Calculated properties

Q: What does Meep, on r2SCAN with the gap of HSE06 give for Ag2Cd2Ga2Te3Se3 in C2?
A: The 248 nm extinction ratio as a wire-grid polarizer is 60.2 dB and the transmittance of the wire-grid polariser at a wavelength of 248 nm is 41 %.

Task: estimate the Meep, on r2SCAN with the gap of HSE06 result for Ba$_{2}$BiAlTe$_{3}$Se$_{2}$ in Pnma.
Answer: 248 nm extinction ratio as a wire-grid polarizer 49.5 dB and transmittance of the wire-grid polariser at a wavelength of 248 nm 41 %

Task: estimate the Meep, on r2SCAN with the gap of HSE06 result for Pt$_{2}$P$_{2}$S$_{3}$ in C2/c.
Answer: 248 nm extinction ratio as a wire-grid polarizer 41.4 dB and transmittance of the wire-grid polariser at a wavelength of 248 nm 41 %

Q: What does Meep, on r2SCAN with the gap of HSE06 give for Tl$_{2}$Nb$_{2}$O$_{7}$ in Imma (gap: HSE06, wavelength: 248, period: 100, width: 30, height: 150)?
A: The 248 nm extinction ratio as a wire-grid polarizer is 44.8 dB and the transmittance of the wire-grid polariser at a wavelength of 248 nm is 37 %.

Task: estimate the Meep, on r2SCAN with the gap of HSE06 result for NbON in I4$_{1}$md (gap: HSE06, wavelength: 248, period: 100, width: 30, height: 150).
Answer: 248 nm extinction ratio as a wire-grid polarizer 41.4 dB and transmittance of the wire-grid polariser at a wavelength of 248 nm 40 %

Task: estimate the Meep, on r2SCAN+rVV10 result for InBi in P4/nmm.
Answer: 248 nm extinction ratio as a wire-grid polarizer 22.2 dB and transmittance of the wire-grid polariser at a wavelength of 248 nm 57 %

Q: What does an index that was given by hand give for Cu2AlTe2I in I-4m2 (gap: HSE06, wavelength: 248, period: 100, width: 30, height: 150) (remark: with an index that was given by hand)?
A: The 248 nm extinction ratio as a wire-grid polarizer is 59.7 dB, the transmittance of the wire-grid polariser at a wavelength of 248 nm is 41 %, the n$_{film}$(248 nm) is 2.77 and the Im(ñ) of the film at 248 nm is 1.63.

Q: What does Meep, on r2SCAN with the gap of HSE06 give for tetragonal scheelite BiVO$_{4}$?
A: The 248 nm extinction ratio as a wire-grid polarizer is 29.0 dB and the transmittance of the wire-grid polariser at a wavelength of 248 nm is 43 %.

Task: estimate the Meep, on r2SCAN+D4 with the gap of HSE06 result for Li$_{4}$Zn$_{2}$P$_{2}$S in P$\bar{3}$m1.
Answer: 248 nm extinction ratio as a wire-grid polarizer 49.4 dB and transmittance of the wire-grid polariser at a wavelength of 248 nm 26 %

Q: What does Meep, on r2SCAN give for Zr$_{3}$TiTa$_{16}$N$_{24}$ in C2/m?
A: The 248 nm extinction ratio as a wire-grid polarizer is 30.9 dB and the transmittance of the wire-grid polariser at a wavelength of 248 nm is 46 %.

Task: estimate the Meep, on r2SCAN+U with the gap of HSE06 result for CuCoO$_{2}$ in P4$_{2}$/mmc.
Answer: 248 nm extinction ratio as a wire-grid polarizer 17.2 dB and transmittance of the wire-grid polariser at a wavelength of 248 nm 55 %

Task: estimate the Meep, on r2SCAN+U with the gap of HSE06 result for rutile TiO2 in P42/mnm.
Answer: 248 nm extinction ratio as a wire-grid polarizer 44.0 dB and transmittance of the wire-grid polariser at a wavelength of 248 nm 37 %